EAM (force field) run on FeCo₂Pd (P4/mmm, tetragonal) finished: V/N = 12.4 Å3/atom
SCAN run on ordered Sn₁.₇₅Si₀.₂₅C (P3m1, trigonal) finished: E_form = 0.71 eV atom⁻¹